Simulation summary

Calculations on the band of the bend of OH bonded to Si (the higher in wavenumber of 2 such; one mode per cell) at the reacting site before the step O-SiH2I* + H2O → O-SiH2(OH)* + HI (earlier: SiH2I2 binds at O-H and loses I as HI) on α-cristobalite SiO2(101) with 4.9 single silanols per nm² (1.6 nm² cell) with GGA-PBEsol (remark: not checked against measurements) yield a per-cell infrared absorption intensity for light polarized normal to the surface of 50 km/mol.